compound, symmetry, functional, remark, formation energy per atom [eV per atom]
tetragonal Ti5Zn2Al, #139, HSE06, -, -0.22
NiAgAl4, P4/mmm, PBEsol, -, -0.26
tetragonal Pb2CdH6, #139, HSE06, doubtful: it includes the strain energy of another functional's geometry, 0.47
HfTi2Zn2Al2, C2/m, r2SCAN, -, -0.35
Hf4PtSe6Te4, P3m1, HSE06, doubtful: it includes the strain energy of another functional's geometry, -1.15
monoclinic MnAu3Ga, #11, r2SCAN+rVV10, doubtful: it includes the strain energy of another functional's geometry, -0.22
orthorhombic IrCo3, #44, PET-OMat-S (machine-learned potential), -, 0.01
Cd7O3Te4, R3m, PBEsol, -, -0.43
ScNi6Zn, P-6m2, OFR2, doubtful: it includes the strain energy of another functional's geometry, -0.20
1T-TaTe2, #164, HSE06+D3(BJ), -, -0.41
tetragonal Ti3Ru4, #139, LAK, doubtful: it includes the strain energy of another functional's geometry, -0.32
monoclinic SnSSe, #3, RPA@r2SCAN, -, -0.44
orthorhombic Ti3NbC3, #63, PBEsol, -, -0.80
rhombohedral Sn7S5Se2, #166, PET-OMat-S (machine-learned potential), -, -0.43
cubic KBaP, #216, PET-MAD-S 1.6+D3(BJ) (machine-learned potential), -, -0.91
rhombohedral Cu6Ge, #166, PBEsol, -, 0.01